ScPtPdNi (Pmmm), neutral Ni vacancy, 32 atoms/cell; PBEsol; density of states N(E) averaged over approximately EF ± 0.4 eV 0.854 states/eV per atom; spin polarization near the Fermi level -10.65 %; total spin magnetic moment of the cell 1.435 μ_B; maximum spin magnetic moment on a single atom 0.175 μ_B
Nb₄Mn₄Ru₄Al₃Ga (P-43m); r²SCAN; density of states N(E) averaged over approximately EF ± 0.4 eV 0.628 states/eV per atom; spin polarization near the Fermi level -90.22 %; maximum spin magnetic moment on a single atom 1.238 μ_B
Ag₃Cu₂ (R-3m), neutral Cu vacancy, 35 atoms/cell; LDA; density of states N(E) averaged over approximately EF ± 0.4 eV 0.290 states/eV per atom
Sc₄AuSeS₂ (P2/m), neutral Se vacancy, 32 atoms/cell; PBEsol; density of states N(E) averaged over approximately EF ± 0.4 eV 0.602 states/eV per atom
η-Nb₃Cr₃C, Cr-site W (6-fold site), 1/12 substitution; PBEsol (remark: doubtful: the average over energy may be far from the value at the Fermi level itself, and can even change the other way); density of states N(E) averaged over approximately EF ± 0.4 eV 0.793 states/eV per atom
Hf₃Cu₆Ga₅ (C2/m), neutral Cu vacancy (6-fold site), 28 atoms/cell; HSE06; density of states N(E) averaged over approximately EF ± 0.4 eV 0.275 states/eV per atom
NbVMo₆ (P4/mmm); OFR2; density of states N(E) averaged over approximately EF ± 0.4 eV 0.550 states/eV per atom
Ti₄CdCu (Cmmm); optB88-vdW; density of states N(E) averaged over approximately EF ± 0.4 eV 0.989 states/eV per atom